Calculated properties

crystal	case	functional	remark	Bader charge of the reacting Sr atom in the activated complex [e]	Bader charge of the reacting O atom in the activated complex [e]	Bader charge of the reacting P atom in the activated complex [e]	Bader charge of the reacting F atom in the activated complex [e]
bare tetragonal SrTiO3(001), SrO-ended	etch step PF3(g) → F (on 3 Sr and 1 Ti) + PF2 (on 1 O and 2 Sr) (PF3 breaking its P-F bond), 1.21 nm² cell	r2SCAN+rVV10	the saddle covers only a later part of the step; the saddle may be that of another motion	1.66	-1.56	2.34	-0.85